At the DFT-PBEsol level, a (1 0 0)-oriented Pd₂Au₃ surface in No. 12 (film thickness 4.0 Å) shows a surface formation energy of 1.47 J m⁻².
According to vdW-DF-C09, a (0001)-oriented beta-MoSi₂ surface (film thickness 8.8 Å) (remark: doubtful: it includes the strain energy of another functional's geometry) has a surface formation energy of 2.56 J m⁻².
According to MACE-MPA-0 (machine-learned potential), the (100) surface of BiSi2TaO8 in I-4m2 (6.9 Å film) has a surface formation energy of 0.50 J m⁻².
At the DFT-PBE level, a (11-20)-oriented ScAlN₂ surface in No. 156 (film thickness 10.0 Å) shows a surface formation energy of 1.35 J m⁻².
According to revPBE+D3(BJ), a (0 0 1)-oriented Cu₂Zn surface in No. 63 (film thickness 7.4 Å) (remark: doubtful: it includes the strain energy of another functional's geometry) has a surface formation energy of 2.57 J m⁻².
According to DFT-PBEsol, a (1 1 0)-oriented Rh surface (film thickness 13.4 Å) has a surface formation energy of 2.84 J m⁻².
According to SevenNet-0 (machine-learned potential), a (11-20)-oriented MgHgSe₂ surface in No. 160 (film thickness 6.4 Å) has a surface formation energy of 0.32 J m⁻².
At the r2SCAN+rVV10 level, a (1 1 0)-oriented B2 RuTi surface (film thickness 8.7 Å) (remark: doubtful: it includes the strain energy of another functional's geometry) shows a surface formation energy of 3.10 J m⁻².
According to Buckingham (force field), a (1 1 0)-oriented rutile TiO₂ surface (film thickness 16.2 Å) has a surface formation energy of 1.79 J m⁻². Measurements on TiO2 (rutile, P42/mnm) find a mean surface energy of 2.2 J/m² (surface enthalpy).
According to r2SCAN+SOC, a (1 0 0)-oriented HfTaNbC₃ surface in No. 44 (film thickness 9.5 Å) (remark: doubtful: it includes the strain energy of another functional's geometry) has a surface formation energy of 3.53 J m⁻².
According to DFT-PBEsol, a (1 1 0)-oriented full-Heusler CrCo₂Al surface (film thickness 4.0 Å) has a surface formation energy of 2.40 J m⁻².
According to WC, a (11-20)-oriented CdSnTe₂ surface in No. 166 (film thickness 4.4 Å) (remark: doubtful: it includes the strain energy of another functional's geometry) has a surface formation energy of 0.21 J m⁻².